compound & symmetry & case & functional & remark & result \\
\hline
orthorhombic V5Co & Cmmm, No. 65 & -0.75% (001) biaxial strain & MEAM (force field) & - & strain energy 1.047 meV/atom; mean in-plane stress σ_∥ (positive = tensile) -1.754 GPa \\
tetragonal ZnRhSi2 & P4/nmm, No. 129 & uniaxial strain ε = +1.5% along [010] & PET-OMAD-S (machine-learned potential) & - & strain energy 0.036 meV/atom; applied uniaxial stress (σ > 0 for tension) 0.078 GPa \\
Co4Pt3Mn2 & C2/m & -3.6% biaxial strain in the (001) plane, other dimensions held & PET-OMat-S (machine-learned potential) & - & strain energy 14.17 meV/atom; mean in-plane stress σ_∥ (positive = tensile) 2.130 GPa \\
monoclinic Zr8MnNi & C2/m, No. 12 & uniaxial strain ε = +1.5% along [010] & PET-OMat-S (machine-learned potential) & - & strain energy 1.390 meV/atom; applied uniaxial stress (σ > 0 for tension) 1.436 GPa \\
hexagonal Co5Al & P-62m, No. 189 & +1% (0001) biaxial strain & DFT-PBEsol & - & strain energy 2.711 meV/atom; mean in-plane stress σ_∥ (positive = tensile) 4.192 GPa \\
tetragonal Hf2Ge & I4/mcm, No. 140 & uniaxial strain ε = -3% along [110] & MACE-MPA-0 (machine-learned potential) & - & strain energy 11.63 meV/atom; applied uniaxial stress (σ > 0 for tension) -6.352 GPa \\
monoclinic In5AlGa2PAs7 & Pm, No. 6 & -1.5% (100) biaxial strain & DFT-r2SCAN & - & strain energy 4.936 meV/atom; mean in-plane stress σ_∥ (positive = tensile) -2.019 GPa \\
rhombohedral CdCr2VO6 & R3, No. 146 & +3% strain along [11-20], no Poisson relaxation & DFT-r2SCAN & doubtful: the cells may differ in a second way, such as a distortion that only some of them made, so their differences needn't come from the stated change & strain energy -2.299 meV/atom \\
Zr3InN & Pm-3m & -2% uniaxial strain along [001] & DFT-r2SCAN & doubtful & strain energy -2.563 meV/atom \\
Cs2YScSe4 & P-3m1 & +2.4% biaxial strain in the (11-20) plane & DFT-r2SCAN & - & strain energy 8.553 meV/atom; mean in-plane stress σ_∥ (positive = tensile) 1.861 GPa \\
tetragonal ordered In0.5Al0.5P & P-4m2, No. 115 & uniaxial strain ε = +2% along [001] & MACE-MPA-0 (machine-learned potential) & - & strain energy 1.967 meV/atom; applied uniaxial stress (σ > 0 for tension) 1.337 GPa \\
trigonal NaLiZnTe2 & P3m1, No. 156 & +3% (0001) biaxial strain & PET-OMAD-S (machine-learned potential) & - & strain energy 8.082 meV/atom; mean in-plane stress σ_∥ (positive = tensile) 1.703 GPa \\